- MoSSe, sheet, -1.5% uniaxial strain in its plane, at right angles to a shortest lattice vector: GFN1-xTB (tight binding) reciprocal of the direction-averaged inverse hole effective mass 1.530 m_0, E_strained − E_unstrained 1.761 meV atom⁻¹, σ_2D (uniaxial, tensile positive) -1.206 N/m